Compound; Symmetry; Case; Theory; Remark; Result
monoclinic WMo₃S₂Se₆; Pm; vanadium on the Mo site (site 2 of 3), substitution level 1/6; rVV10; doubtful: the moment doesn't fit the electron count, so bands are partly filled on this k-mesh; "net μ_spin per cell 0.656 Bohr magnetons; maximum spin magnetic moment on a single atom 0.285 Bohr magnetons"
tetragonal ScTiCu₄Al₂ (110); I4₁/amd; 10.7 Å thick film; SG4; -; electronic density of states near the Fermi level (within about 0.2 eV) 0.549 states/eV per atom